Calculated properties

Formula  Space group  Case  Theory  Remark  Result
amorphous InGaZnO4 of low density (4.75 g/cm³)  -  O atom (bonded to 2 In and 1 Zn at 1.97 to 2.20 Å), defect-free, quenched sample 1  DFT-r2SCAN  such values missed their lab check; a learned potential made the glass  C_Q (e²qQ/h) of ¹⁷O 5.94 MHz; EFG tensor asymmetry 0.21
Rh(acac)(cod) adsorbed on Rh(111) precovered with 10.2 H per nm²  -  1.57 nm² cell, acac: acetylacetonate, cod: 1,5-cyclooctadiene  rev-vdW-DF2  this method missed its lab check on clean surfaces  ΔE<sub>ads</sub> (negative for stable adsorption) -2.34 eV; ΔΔE_ads vs. clean surface (positive = weaker binding) 0.35 eV
amorphous mixed oxide of indium, gallium and zinc in the atomic proportions 10:1:1  -  In atom (bonded to 5 O; 2.53 Å from the defect) at interstitial H (charge -1; as a hydroxyl; nearest metals In at 2.4 Å, In at 2.5 Å, In at 2.5 Å, In at 2.6 Å and In at 3.1 Å)  HSE06 on r2SCAN geometries  such values missed their lab check, which had only other elements; a learned potential made the glass; it may ionize in a larger cell; metals trap two of the electrons, and in HSE06 such forms are almost never as stable as charge +1; includes a lasting rearrangement of the glass  QCC C_Q for In-115 346 MHz
gaseous Ni(CNMe)⁻  -  doublet, anion of: (methyl isocyanide)nickel  ωB97X-D3(BJ)  -  central atom–ligand distance d(Ni–C) 1.750 Å
isolated Co adatom on Co(0001) with 0.25 ML of Cu substituted into the surface layer  -  -  RPBE  not checked against measurements; the added element's arrangement is assumed  minimum activation energy for surface diffusion by hopping 0.558 eV
rearranged form of bare monoclinic HfO2(001)  -  recoil ejection of Hf from the surface, kick along the outward normal to the Hf atom, which has 5 Hf-O bonds to the surface and lies 0.92 Å below the highest atom, 1.06 nm² cell at 0 K, one trajectory after a recoil of 15.09 eV  r2SCAN molecular dynamics  may be off, as the trajectory didn't conserve energy well  outward z-displacement of Hf at time 136.87 fs 3.54 Å; outward z-displacement of Hf at time 174.1 fs 4.03 Å; outward z-displacement of Hf at time 217.67 fs 4.53 Å
SbCl<sub>2</sub>⁻ + O dissociation channel of electron attachment to an isolated SbOCl<sub>2</sub> molecule  -  -  CCSD(T)//ωB97X-D3(BJ)  not checked against measurements; a ground state's spin is unsure  E<sub>th</sub> (thermochemical, 0 K) 1.06 eV
Si  -  Li in an interstitial position adjacent to a substitutional Zn dopant (Li<sub>i</sub>–Zn<sub>Si</sub>), net spin moment: 1 μB for charge 0, 0 μB for charge -1  DD-r2SCAN  from an extrapolated curve; such barriers missed their lab check, and real ones can be far lower  electron capture barrier E<sub>b</sub> (classical, CCD, initial charge state q = 0) 0.92 eV; Marcus barrier for conduction-band electron capture by the 0 charge state 1.95 eV; Marcus barrier height for hole trapping at the defect with charge -1 0.06 eV
dissociative electron ionisation of an isolated CHBr<sub>2</sub> molecule giving neutral CBr<sub>2</sub>, H⁺ and 2 outgoing electrons  -  -  CCSD(T)//ωB97X-D3(BJ)  not checked against measurements  E<sub>th</sub> (thermochemical, 0 K) 17.27 eV
amorphous HfSiO4  -  reaction Hf-O + HCl → Hf-Cl + H-O of one molecule with one Hf-O bond, at one 2.11 Å bond picked as typical, with the attacked Hf bonded to 6 O, and the leaving O to 1 Si and 2 Hf at angles of 92° and 135° to the bond, before the molecule comes  r2SCAN+rVV10  a learned potential made the glass  net atomic charge on the attacked Hf (Bader) 2.69 e; Bader charge of the leaving oxygen -1.49 e
elementary step *Al(CH<sub>3</sub>)<sub>3</sub>Cl + *MoO<sub>2</sub>Cl → *Al(CH<sub>3</sub>)<sub>2</sub>Cl + *MoO<sub>2</sub>(CH<sub>3</sub>)Cl on the Mo(111) surface  -  -  rev-vdW-DF2  this method puts whole depositions too far uphill  surface reaction energy ΔE, each adsorbate in its own cell -1.17 eV
Mo<sub>3</sub>Si  Pm-3n  Si vacancy (V<sub>Si</sub>)  RPBE  the same calculation in r2SCAN missed its lab check on diffusion in compounds  effective defect formation energy in the stoichiometric compound at 300 °C 2.82 eV